Computed values

At the r²SCAN+rVV10 level, Ba2SbBr (Fd-3m) shows a total magnetic moment per atom of 0.00 μB/atom.

According to r2SCAN, ordered Mg0.25Zn0.75Ag (Im-3m) has a total magnetic moment per atom of 0.00 μB/atom.

According to r2SCAN, CsZnGaTe3 (C2/c) has a total magnetic moment per atom of 0.00 μB/atom.

According to PBEsol, ScCoB2 (Cmcm) has a total magnetic moment per atom of 0.00 μB/atom.

According to HSE06, ordered Ga0.25Al0.75N (Pmn21) has a total magnetic moment per atom of 0.00 μB/atom.

According to r2SCAN, Sr6Sn2NF (Fm-3m) has a total magnetic moment per atom of 0.00 μB/atom.

According to r2SCAN, Ga4Ge3O12 (C2/m) has a total magnetic moment per atom of 0.00 μB/atom.

At the r²SCAN+D4 level, Hg7Ge5F18 (P321) shows a total magnetic moment per atom of 0.00 μB/atom.

According to r²SCAN+rVV10, Y4Ta16Bi4Sb5O4 (Cmmm) has a total magnetic moment per atom of 0.00 μB/atom.

According to r2SCAN, Mn3Al2Si4 (I4/mmm) (remark: the magnetic order is undecided) has a total magnetic moment per atom of 0.11 μB/atom.

At the HSE06 level, Tl4(TeO3)3 (R3) shows a total magnetic moment per atom of 0.00 μB/atom.

At the r2SCAN level, FeAl3N4 (P63mc) shows a total magnetic moment per atom of 0.00 μB/atom.

At the r2SCAN level, Sc2TiB4N (R-3m) shows a total magnetic moment per atom of 0.00 μB/atom.

At the r2SCAN level, CaTe2 (Pnnm) shows a total magnetic moment per atom of 0.00 μB/atom.

At the r2SCAN level, LiYF4 (lithium yttrium fluoride) (P4/nbm) shows a total magnetic moment per atom of 0.00 μB/atom.

According to HSE06, ordered Ta1.25Nb0.75O3 (R3) has a total magnetic moment per atom of 0.00 μB/atom.